DFT results

HSE06 + SOC predicts that the InxGa1−xAs (x = 0.125)–Al0.1875Ga0.8125As0.75Sb0.25 heterointerface, (001) orientation, at the in-plane lattice constant of GaAs has a CBO (Al0.1875Ga0.8125As0.75Sb0.25 relative to In0.125Ga0.875As) of 0.326 eV, a VBO (In0.125Ga0.875As relative to Al0.1875Ga0.8125As0.75Sb0.25) of -0.225 eV, a calculated band gap of In0.125Ga0.875As of 1.09 eV and a calculated band gap of Al0.1875Ga0.8125As0.75Sb0.25 of 1.19 eV.

HSE06 + SOC gives the In0.125Al0.0625Ga0.8125As–In0.125Al0.3125Ga0.5625As0.75P0.25 heterointerface, (001) orientation, at the in-plane lattice constant of GaAs a CBO (In0.125Al0.3125Ga0.5625As0.75P0.25 relative to In0.125Al0.0625Ga0.8125As) of 0.372 eV, a VBO (In0.125Al0.0625Ga0.8125As relative to In0.125Al0.3125Ga0.5625As0.75P0.25) of 0.277 eV, a calculated band gap of In0.125Al0.0625Ga0.8125As of 1.19 eV and a calculated band gap of In0.125Al0.3125Ga0.5625As0.75P0.25 of 1.84 eV.

HSE06 + SOC predicts that the CdxZn1−xO (x = 0.125)–ZnO heterointerface, (10−10) orientation, at the in-plane lattice constant of Cd0.125Zn0.875O has a CBO (ZnO relative to Cd0.125Zn0.875O) of 0.254 eV, a calculated band gap of Cd0.125Zn0.875O of 2.13 eV and a calculated band gap of ZnO of 2.40 eV.

HSE06 + SOC gives the AlxGa1−xSb (x = 0.5)–GaSb heterointerface, (001) orientation, at the in-plane lattice constant of GaSb a CBO (GaSb relative to Al0.5Ga0.5Sb) of -0.378 eV, a VBO (Al0.5Ga0.5Sb relative to GaSb) of -0.217 eV, a calculated band gap of Al0.5Ga0.5Sb of 1.18 eV and a calculated band gap of GaSb of 0.589 eV.

HSE06 + SOC predicts that the Si1−xGex (x = 0.71875)–Si1−xGex (x = 0.46875) heterointerface, (001) orientation, at the in-plane lattice constant of Si0.75Ge0.25 has a CBO (Si0.53125Ge0.46875 relative to Si0.28125Ge0.71875) of -0.0943 eV, a VBO (Si0.28125Ge0.71875 relative to Si0.53125Ge0.46875) of 0.264 eV, a calculated band gap of Si0.28125Ge0.71875 of 0.750 eV and a calculated band gap of Si0.53125Ge0.46875 of 0.920 eV.

a dielectric-dependent hybrid + SOC predicts that the LaxY1−xInO3 (x = 0.5)–SrSnO3 heterointerface, (001) orientation, at the in-plane lattice constant of Sr0.5Pb0.5SnO3 (remark: this method failed a lab check: barrier for electrons) has a CBO (SrSnO3 relative to La0.5Y0.5InO3) of -1.32 eV.

a dielectric-dependent hybrid + SOC predicts that the KTaO3–CaxPb1−xSnO3 (x = 0.5) heterointerface, (001) orientation, at the in-plane lattice constant of SrSn0.25Ti0.75O3 (remark: this method failed a lab check: barrier for electrons) has a CBO (Ca0.5Pb0.5SnO3 relative to KTaO3) of 0.638 eV.

HSE06 + SOC predicts that Al0.1875Ga0.8125As0.3125Sb0.6875/In0.5625Ga0.4375As on AlAs0.4375Sb0.5625(001) has a CBO (In0.5625Ga0.4375As relative to Al0.1875Ga0.8125As0.3125Sb0.6875) of -0.715 eV, a VBO (Al0.1875Ga0.8125As0.3125Sb0.6875 relative to In0.5625Ga0.4375As) of 0.404 eV, a calculated band gap of Al0.1875Ga0.8125As0.3125Sb0.6875 of 0.818 eV and a calculated band gap of In0.5625Ga0.4375As of 0.507 eV.

HSE06 + SOC gives the InxGa1−xAs (x = 0.625)–In0.3125Al0.1875Ga0.5As heterointerface, (001) orientation, at the in-plane lattice constant of In0.375Al0.625As a CBO (In0.3125Al0.1875Ga0.5As relative to In0.625Ga0.375As) of 0.367 eV, a VBO (In0.625Ga0.375As relative to In0.3125Al0.1875Ga0.5As) of 0.172 eV, a calculated band gap of In0.625Ga0.375As of 0.557 eV and a calculated band gap of In0.3125Al0.1875Ga0.5As of 1.10 eV.

HSE06 + SOC predicts that Si0.53125Ge0.46875/Ge on Si0.25Ge0.75(110) has a CBO (Ge relative to Si0.53125Ge0.46875) of 0.137 eV, a VBO (Si0.53125Ge0.46875 relative to Ge) of -0.446 eV, a calculated band gap of Si0.53125Ge0.46875 of 0.955 eV and a calculated band gap of Ge of 0.646 eV.

a dielectric-dependent hybrid + SOC predicts that K0.5Na0.5TaO3/LaScO3 on LaScO3(001) (remark: this method failed a lab check: barrier for electrons) has a CBO (LaScO3 relative to K0.5Na0.5TaO3) of 2.41 eV.

HSE06 + SOC gives GaAs0.125P0.875/Al0.4375Ga0.5625As on GaAs(001) a CBO (Al0.4375Ga0.5625As relative to GaAs0.125P0.875) of 0.287 eV, a VBO (GaAs0.125P0.875 relative to Al0.4375Ga0.5625As) of 0.0142 eV, a calculated band gap of GaAs0.125P0.875 of 1.61 eV and a calculated band gap of Al0.4375Ga0.5625As of 1.92 eV.